RPBE predicts that Pt/Ir(111), 170 °C, 10000 Pa (remark: counted from water less hydrogen) has an energy of adsorbed O of 2.00 eV.